According to WC, Cu3Au-type PtNi₃ has a computed band gap of 0.00 eV.

According to DFT-LDA, MoCrN (P4/nmm) has a computed band gap of 0.00 eV.

According to HSE06 hybrid DFT, Fe₂SnGe (Immm) (remark: doubtful: it relaxed to a cell whose proportions differ from the given one's by over 8%) has a computed band gap of 0.00 eV.

At the HSE12 level, TiF₂Cl₂ (P2/c) (at 4.5 GPa) shows a computed band gap of 4.21 eV.